Simulation summary

compound & space group & case & theory & remark & result \\
\hline
tetragonal Zr$_2$NbAg & P4/mmm & (110)-oriented surface, 9.6 Å thick & PBEsol & doubtful & density of states within about 0.2 eV of the Fermi energy 1.234 states/eV per atom \\
tetragonal ZrTi$_3$N$_4$ & I4/mmm & (100)-oriented surface, 8.6 Å thick & r2SCAN+rVV10 & - & density of states within about 0.2 eV of the Fermi energy 0.480 states/eV per atom \\
orthorhombic MgLa$_3$Pt$_2$AuIn$_2$ & Amm2 & - & r2SCAN & - & density of states within about 0.2 eV of the Fermi energy 0.669 states/eV per atom \\
monoclinic Hf$_3$BSe$_3$ & P2$_1$/m & (010)-oriented surface, 5.3 Å thick & r2SCAN & - & density of states within about 0.2 eV of the Fermi energy 0.499 states/eV per atom \\
orthorhombic Ga$_5$Ge & Cmmm & (010)-oriented surface, 17.9 Å thick & LDA & - & density of states within about 0.2 eV of the Fermi energy 0.406 states/eV per atom \\
V2TaNb2C5 & C2/m & (110) surface, 11.6 Å film & rev-vdW-DF2 & - & density of states within about 0.2 eV of the Fermi energy 0.437 states/eV per atom \\
Ca4In2O & I41/amd & (001) surface, 13.7 Å film & BEEF-vdW & - & density of states within about 0.2 eV of the Fermi energy 0.750 states/eV per atom \\
SrZn2In & R3m & (11-20) surface, 6.6 Å film & PBEsol & doubtful & density of states within about 0.2 eV of the Fermi energy 0.531 states/eV per atom \\
monoclinic FeTi$_2$Si$_2$ & C2/m & (010)-oriented surface, 3.7 Å thick & LDA & - & density of states within about 0.2 eV of the Fermi energy 0.981 states/eV per atom \\
monoclinic NbWMoSe$_6$ & Cm & two-dimensional crystal, 1L & rev-vdW-DF2 & - & density of states within about 0.2 eV of the Fermi energy 0.514 states/eV per atom \\
VSn2S5Se & Cm & - & vdW-DF & - & density of states within about 0.2 eV of the Fermi energy 0.369 states/eV per atom; spin polarization P close to the Fermi level 85.75 %; max. atomic spin moment m$_s$ 1.117 Bohr magnetons \\
tetragonal HfZrGa$_2$ & I4$_1$md & - & LDA & - & density of states within about 0.2 eV of the Fermi energy 0.531 states/eV per atom \\
tetragonal Zr$_4$CN & I4$_1$md & (110)-oriented surface, 8.1 Å thick & optB88-vdW & - & density of states within about 0.2 eV of the Fermi energy 0.887 states/eV per atom \\
Ti5VGa6 & Immm & (001) surface, 11.7 Å film & BEEF-vdW & - & density of states within about 0.2 eV of the Fermi energy 0.780 states/eV per atom \\
trigonal BaY$_2$S$_3$ & P-3m1 & (10-10)-oriented surface, 13.8 Å thick & HSE06 & - & density of states within about 0.2 eV of the Fermi energy 0.343 states/eV per atom \\
monoclinic BaPd$_2$SnSb & P2$_1$/m & - & PBEsol & doubtful & density of states within about 0.2 eV of the Fermi energy 0.470 states/eV per atom \\
rhombohedral Mo$_2$Ru$_5$ & R-3m & (11-20)-oriented surface, 4.0 Å thick & PBEsol & - & density of states within about 0.2 eV of the Fermi energy 1.449 states/eV per atom \\
orthorhombic MgNi$_2$As & Cmcm & (010)-oriented surface, 14.4 Å thick & r2SCAN & - & density of states within about 0.2 eV of the Fermi energy 0.392 states/eV per atom \\
Au4CuGa & Cmmm & (100) surface, 8.3 Å film & r2SCAN+rVV10 & - & density of states within about 0.2 eV of the Fermi energy 0.271 states/eV per atom \\
tetragonal Ta$_4$NbMo$_5$ & P4/mmm & - & r2SCAN & - & density of states within about 0.2 eV of the Fermi energy 0.676 states/eV per atom \\
Mg2YIn3 & Cmmm & (100) surface, 9.0 Å film & PBEsol & - & density of states within about 0.2 eV of the Fermi energy 0.610 states/eV per atom \\
rhombohedral Mg$_3$Hf$_2$ & R-3m & (11-20)-oriented surface, 9.5 Å thick & MS0 & - & density of states within about 0.2 eV of the Fermi energy 0.746 states/eV per atom \\
Ru$_2$Rh$_2$NiAl$_5$ & - & (110) thin film, thickness ≈ 8 Å & HSE06 & - & density of states within about 0.2 eV of the Fermi energy 0.292 states/eV per atom \\
MoFe4 & I4/mmm & (001) surface, 14.5 Å film & PBEsol & - & density of states within about 0.2 eV of the Fermi energy 1.008 states/eV per atom; spin polarization P close to the Fermi level -16.95 %; max. atomic spin moment m$_s$ 2.911 Bohr magnetons \\
BaSrZnAl & R3m & (11-20) surface, 6.7 Å film & PBEsol & - & density of states within about 0.2 eV of the Fermi energy 1.184 states/eV per atom \\
orthorhombic CaTi$_2$N$_3$ & Immm & (010)-oriented surface, 4.1 Å thick & PBEsol & - & density of states within about 0.2 eV of the Fermi energy 0.454 states/eV per atom \\
tetragonal TiV$_4$Pt$_5$ & P4/mmm & (110)-oriented surface, 7.6 Å thick & r2SCAN & - & density of states within about 0.2 eV of the Fermi energy 1.184 states/eV per atom \\
La2CuSn6 & Amm2 & (010) surface, 4.5 Å film & HSE06 & doubtful & density of states within about 0.2 eV of the Fermi energy 0.484 states/eV per atom \\
tetragonal SrPdAuSi$_2$ & I-4m2 & (100)-oriented surface, 6.5 Å thick & HISS & - & density of states within about 0.2 eV of the Fermi energy 0.453 states/eV per atom \\
TiW2Mn & P4/nmm & - & PBEsol & - & density of states within about 0.2 eV of the Fermi energy 0.548 states/eV per atom \\
tetragonal Ta$_5$Nb$_2$ & I4/mmm & (101)-oriented surface, 9.7 Å thick & PBEsol & - & density of states within about 0.2 eV of the Fermi energy 1.068 states/eV per atom \\
CaNi2In2 & C2/m & (010) surface, 6.0 Å film & HSE12s & - & density of states within about 0.2 eV of the Fermi energy 0.436 states/eV per atom \\